Calculated properties

Task: estimate the PBEsol result for MgHf3N [Cmcm].
Answer: elastic Debye temperature 331.8 K

Task: estimate the HSE06 result for Cs4Au2Cu2TeSe2S [P1].
Answer: elastic Debye temperature 103.4 K

Q: What does PBEsol give for orthorhombic VTi<sub>2</sub>Si<sub>2</sub>Ge [#65]?
A: The elastic Debye temperature is 427.0 K.

Task: estimate the PBEsol result for orthorhombic Cu<sub>3</sub>Ba<sub>2</sub>O<sub>5</sub> [#71].
Answer: elastic Debye temperature 367.5 K

Q: What does PBEsol give for CaNi3Sb2 [C2/m]?
A: The elastic Debye temperature is 254.3 K.

Task: estimate the PET-MAD-S 1.6 (machine-learned potential) result for monoclinic Ga<sub>2</sub>Se<sub>3</sub>S<sub>2</sub> [#8].
Answer: elastic Debye temperature 250.0 K

Task: estimate the r2SCAN result for orthorhombic NiRuSi [#62].
Answer: elastic Debye temperature 502.1 K

Task: estimate the PBEsol result for V8AlGe2 [C2/m].
Answer: elastic Debye temperature 499.0 K

Task: estimate the PBEsol result for monoclinic Ga<sub>3</sub>CoHf<sub>3</sub> [#12].
Answer: elastic Debye temperature 307.1 K

Q: What does PET-OMat-S (machine-learned potential) give for rhombohedral Sc<sub>4</sub>Y<sub>4</sub>As<sub>4</sub>BiSb<sub>3</sub> [#160]?
A: The elastic Debye temperature is 282.2 K.

Q: What does r2SCAN give for hexagonal Ni<sub>2</sub>W [#191]?
A: The elastic Debye temperature is 404.4 K.

Q: What does PBEsol give for tetragonal Zn<sub>2</sub>HgSSe<sub>2</sub> [#119]?
A: The elastic Debye temperature is 226.7 K.

Task: estimate the PBEsol result for monoclinic IrY<sub>2</sub>Ge [#11].
Answer: elastic Debye temperature 228.7 K

Task: estimate the SG4 result for Cd4Hg2SeSTe4 [C222].
Answer: elastic Debye temperature 153.8 K

Task: estimate the r2SCAN result for orthorhombic cobalt tellurite [#62] (remark: not the ground state).
Answer: elastic Debye temperature 414.8 K

Task: estimate the r2SCAN result for Rb2CaZn2Se3S [Cm].
Answer: elastic Debye temperature 225.7 K